With DFT-r2SCAN, we obtain for Y3C2Sb (space group #194) an interband imaginary permittivity ε″ at 3 eV of 6.5 and an interband imaginary permittivity ε″ at 5 eV of 5.7.
With DFT-r2SCAN, we obtain for the Hf-Ir-Zn compound Hf3Ir2Zn (space group #65) a reflection dip wavelength λ_dip of 440 nm and a dip reflectivity R_dip of 40 %.
Calculations on Mg5RhAu (space group P4/mmm) with DFT-r2SCAN yield a bulk elastic modulus of 68 GPa.
With DFT-HSE06, we obtain for titanium niobium telluride (TiNb2Te4) (space group #12) a computed Eg of 0.00 eV.
Calculations on Mn2O(BO3) (space group #14) with r2SCAN+U yield an electron effective mass me* at 6° from the (001) normal of 6.9 m_e, an electron effective mass at 6° from the a axis of 16 m_e and an electron effective mass along [010] of 34 m_e.
Calculations on Y4PdAu3 (space group Pmm2) with DFT-r2SCAN yield a bare Drude plasma energy of 3.77 eV, a lowest principal unscreened plasma frequency of 2.90 eV, a lowest plasmon energy of 12.20 eV, a plasmonic figure of merit −ε′/ε″ at 633 nm of 0.63, a solar energy absorption of an opaque layer of 38 % and a daylight transmittance of a 10 nm film of 38 %.
With r2SCAN+U, we obtain for Mn2Fe3Cr(PO4)6 (space group #1) an effective density of states in the valence band at 300 K of 1.2e+20 cm⁻³, an E(VB) − E(VB−1) in the spin channel of the valence-band maximum of 0.16 eV and an E_VBM − E_VBM(opposite spin) of 0.56 eV.
With DFT-r2SCAN, we obtain for Nb2RhSi2 (space group P4/mbm) a ΔEf of -0.73 eV/atom.
Calculations on barium chromium sulfide (BaCrS2) (space group #129) with DFT-HSE06 yield a me* of 1.10 m_e.
Calculations on Ni2CoS4 (space group Imma) with DFT-r2SCAN yield a n(Ni 3d) per atom summed over filled states of 8.6, an occupied Ni 3d band centre relative to EF of -2.50 eV, a n(Co 3d) per atom summed over filled states of 7.7, an occupied Co 3d band centre relative to EF of -2.12 eV, a n(S 3p) per atom summed over filled states of 4.5 and an occupied S 3p band centre relative to EF of -4.47 eV.
Calculations on the Nb-V-Ir compound Nb2V3Ir (space group #194) with DFT-r2SCAN yield a dNN(V–V) of 2.43 Å, a minimum vanadium–iridium bond distance d_min of 2.57 Å and a minimum niobium–vanadium bond distance d_min of 2.93 Å.
Calculations on LaV2O6(IO3) (space group #57) with DFT-r2SCAN yield a me* along c of 1.8 m_e.
With DFT-r2SCAN, we obtain for yttrium rhodium copper silicide (Y2Rh5CuSi2) (space group #127) a reflectance at a wavelength of 450 nm of 46 %, a reflectance at a wavelength of 550 nm of 56 %, a reflectance at a wavelength of 633 nm of 62 % and a reflectance at a wavelength of 650 nm of 61 %.
With r2SCAN+rVV10, we obtain for AgHg2BSe4 (space group #82) a Vzz at the Se nucleus of 18.2 ×10²¹ V/m² and an electric field gradient asymmetry η at the selenium nucleus of 0.86.
With r2SCAN+U+rVV10, we obtain for CrXeF6 (space group P21/c) a ΔEf of -1.88 eV/atom.
Calculations on TiCoNi (space group P-3m1) with DFT-r2SCAN yield a crystallographic density Dx of 7.49 g/cm³.
With r2SCAN+rVV10, we obtain for CsBSe3 (space group #9) a m* of holes at 8° from the a-axis of 1.1 m_e, a mh* (∥ b) of 1.2 m_e and a hole eff. mass (8° from ab-plane normal) of 2.4 m_e.
Calculations on BaIrSn2Ge (space group I4mm) with DFT-r2SCAN yield a n(Ba 5p) per atom summed over filled states of 6.0, an occupied Ba 5p band centre relative to EF of -13.33 eV, a n(Ir 5d) per atom summed over filled states of 8.2, an occupied Ir 5d band centre relative to EF of -2.63 eV, a n(Sn 5s) per atom summed over filled states of 1.5 and an occupied Sn 5s band centre relative to EF of -7.16 eV.
With DFT-r2SCAN, we obtain for lithium molybdenum nitride (Li6MoN4) (space group #137) an electron effective mass in the ab plane of 1.8 m_e and a me* along c of 2.9 m_e.
With DFT-r2SCAN, we obtain for Ag5SbS4 (space group Immm) a n(Ag 4d) per atom summed over filled states of 9.8, a normalized first moment of the occupied Ag 4d projected density of states about the VBM of -4.22 eV, a n(Sb 5s) per atom summed over filled states of 1.9, a normalized first moment of the occupied Sb 5s projected density of states about the VBM of -9.01 eV, a n(Sb 5p) per atom summed over filled states of 2.2 and a n(S 3p) per atom summed over filled states of 4.9.
Calculations on the Ta-Nb-W compound Ta2Nb5W (space group #139) with DFT-r2SCAN yield a reflectance at a wavelength of 450 nm of 53 %, a reflectance at a wavelength of 550 nm of 52 %, a reflectance at a wavelength of 633 nm of 52 % and a reflectance at a wavelength of 650 nm of 53 %.
Calculations on FrNiPS4 (space group I4/mcm) with r2SCAN+rVV10 yield a minimum phosphorus–sulfur bond distance d_min of 2.05 Å, a minimum nickel–sulfur bond distance d_min of 2.20 Å and a minimum francium–sulfur bond distance d_min of 3.66 Å.
Calculations on Y4C2BiSb (space group #187) with DFT-r2SCAN yield a Vzz at the Sb nucleus of -33.7 ×10²¹ V/m², an electric field gradient asymmetry η at the antimony nucleus of 0.00, a Sb quadrupolar coupling constant CQ (absolute value) of 442 MHz and a highest zero-field quadrupole resonance frequency of the Sb nuclei of 133 MHz.
Calculations on LiFe(SeO3)2 (space group #122) with DFT-HSE06 yield a computed minimum vertical gap between the valence and conduction bands of 3.90 eV.